Simulation summary

BiGaO3 in P63/mmc by mBJ -> hole effective mass mh* harmonically averaged over directions 1.469 m₀